monoclinic Ce1 O5 Te1 (C2/c, No. 15); HSE06; magnetization M: 0.00 μB/atom
orthorhombic FeB2 (iron diboride) (Pnma, No. 62); PBEsol; magnetization M: 0.00 μB/atom
trigonal Ge1 Mg1 O6 Te1 (P-31c, No. 163); r2SCAN; magnetization M: 0.00 μB/atom
MgCd2Te3 (Imm2); HSE06; magnetization M: 0.00 μB/atom
tetragonal indium molybdenum oxide In2MoO6 (P42/mnm, No. 136); r2SCANh; magnetization M: 0.00 μB/atom
orthorhombic P4S3 (phosphorus sesquisulfide) (Pnma, No. 62); r2SCAN+D4; magnetization M: 0.00 μB/atom
MgRuSn4 (I4/mcm); PBEsol; magnetization M: 0.00 μB/atom
orthorhombic erbium aluminum carbide Er3AlC3 (Pmma, No. 51); r2SCAN+rVV10 (remark: 4f moments left out); magnetization M: 0.00 μB/atom
Mn2Fe5Al (R-3m); r2SCAN; magnetization M: 2.44 μB/atom
scheelite-type hafnium germanate; r2SCAN+rVV10; magnetization M: 0.00 μB/atom
tetragonal O4 Pb1 Si1 (I-4, No. 82); r2SCAN; magnetization M: 0.00 μB/atom
orthorhombic vanadium nickel phosphide VNiP (Pnma, No. 62); r2SCAN; magnetization M: 0.00 μB/atom
orthorhombic LaFeAl4 intermetallic (Pmma, No. 51); r2SCAN; magnetization M: 0.00 μB/atom
triclinic strontium molybdenum nitride Sr5Mo2N7 (P-1, No. 2); r2SCAN; magnetization M: 0.00 μB/atom
rhombohedral Bi2 S2 Se1 (R-3m, No. 166); r2SCAN+rVV10; magnetization M: 0.00 μB/atom
orthorhombic ordered Ba1.5Ca0.5Si (Ibam, No. 72); optB86b-vdW; magnetization M: 0.00 μB/atom